DFT results

C10Br8 (P21/c) was studied in SOGGA, where its hole effective mass (harmonic mean over directions) equals 1.729 m₀. Within HSE06+D3, C6H8O4 (P1) (remark: doubtful) is found to have a hole effective mass (harmonic mean over directions) of 4.884 m₀. Within DFT-PBEsol, Zn2AlNO2 (Cmc21) is found to have a hole effective mass (harmonic mean over directions) of 0.976 m₀, a Hill-averaged shear modulus G_H of 61.30 GPa, a Young's modulus (Voigt–Reuss–Hill average) of 162.9 GPa, a Poisson's ratio from the Hill-averaged bulk and shear moduli of 0.329 and a longitudinal sound speed in the polycrystalline material of 6.944 km/s. Within DFT-r2SCAN, La2S2HF (P-6m2) is found to have a hole effective mass (harmonic mean over directions) of 1.043 m₀, a Hill-averaged shear modulus G_H of 50.36 GPa, a Young's modulus (Voigt–Reuss–Hill average) of 126.9 GPa, a second-order elastic constant C11 of 176.7 GPa and a second-order elastic constant C12 of 75.60 GPa. Pb2Zn2SSe3 (R3m, rhombohedral) was studied in LDA+U, where its hole effective mass (harmonic mean over directions) equals 0.603 m₀. Within r2SCAN+rVV10, C6H14O5 (C2, monoclinic) (at 4.5 GPa) is found to have a hole effective mass (harmonic mean over directions) of 1.861 m₀. Within DFT-PBEsol, lutetium sulfide (Pnma, orthorhombic) (-1% uniaxial strain along [001]) is found to have a hole effective mass (harmonic mean over directions) of 0.538 m₀, an energy difference ΔE with respect to the unstrained lattice of 0.605 meV atom⁻¹ and an axial stress under uniaxial loading (tensile positive) of -0.879 GPa. C8H14O6Te2 (P-1, triclinic) was studied in DFT (LDA) (remark: doubtful), where its hole effective mass (harmonic mean over directions) equals 2.832 m₀. Within AM05, MgSc2O4 (Cmce) (remark: doubtful) is found to have a hole effective mass (harmonic mean over directions) of 2.101 m₀. ScGe3O6H3 (R3m) was studied in DFT (LDA) (remark: doubtful), where its hole effective mass (harmonic mean over directions) equals 3.917 m₀. C10H6O6 (C2/c, monoclinic) (at 3 GPa) was studied in r2SCAN+D3(BJ) (remark: doubtful), where its hole effective mass (harmonic mean over directions) equals 1.874 m₀. Within revTPSS, YLuAl2O6 (P-3m1, trigonal) (+2% uniaxial strain along [1-100]) is found to have a hole effective mass (harmonic mean over directions) of 1.172 m₀, an energy difference ΔE with respect to the unstrained lattice of 0.711 meV atom⁻¹ and an axial stress under uniaxial loading (tensile positive) of 3.398 GPa. C5H3I2N (Fmm2) (at 2 GPa) was studied in PBEsol+D3(BJ), where its hole effective mass (harmonic mean over directions) equals 0.697 m₀. Within r2SCAN+D4, CBr4N2S3 (Pna2_1, orthorhombic) (remark: doubtful) is found to have a hole effective mass (harmonic mean over directions) of 3.150 m₀. Ga2AlB2As5 (Cm, monoclinic) (-1% biaxial strain in the (010) plane) was studied in DFT-r2SCAN, where its hole effective mass (harmonic mean over directions) equals 0.208 m₀, its energy difference ΔE with respect to the unstrained lattice equals 2.719 meV atom⁻¹ and its mean in-plane stress (negative in compression) equals -2.348 GPa. C2F3N (P2_1/c, monoclinic) (at 1.5 GPa) was studied in HSE06+D3(BJ) (remark: doubtful), where its hole effective mass (harmonic mean over directions) equals 5.564 m₀. Within r2SCAN+rVV10, C9H5N (P-1, triclinic) (-0.75% biaxial strain in the (001) plane) is found to have a hole effective mass (harmonic mean over directions) of 3.513 m₀, an energy difference ΔE with respect to the unstrained lattice of 0.085 meV atom⁻¹ and a mean in-plane stress (negative in compression) of -0.177 GPa. C26H18Se2 (P-1, triclinic) was studied in DFT (LDA) (remark: doubtful), where its hole effective mass (harmonic mean over directions) equals 4.359 m₀. SnGeSTe (Pm) (+1.5% uniaxial strain along [010]) was studied in rev-vdW-DF2, where its hole effective mass (harmonic mean over directions) equals 0.216 m₀, its energy difference ΔE with respect to the unstrained lattice equals 0.851 meV atom⁻¹ and its axial stress under uniaxial loading (tensile positive) equals 0.714 GPa. Within DFT-r2SCAN, Ba2SrCaP2O (Cmcm) is found to have a hole effective mass (harmonic mean over directions) of 0.348 m₀ and a relative energy vs. Immm ordering of -8.347 meV atom⁻¹. hexaiodobenzene (P2_1/c, monoclinic) was studied in r2SCAN+D3(BJ), where its hole effective mass (harmonic mean over directions) equals 1.587 m₀. Within DFT (LDA), C26H10F4S4 (P2_1/c, monoclinic) (at 2 GPa) (remark: doubtful) is found to have a hole effective mass (harmonic mean over directions) of 3.594 m₀. C22H15Cl2O6P (P1) was studied in PBEsol+D3(BJ) (remark: doubtful), where its hole effective mass (harmonic mean over directions) equals 3.735 m₀. Within LAK, SrPb2SnTe3S (Pm, monoclinic) is found to have a hole effective mass (harmonic mean over directions) of 0.148 m₀.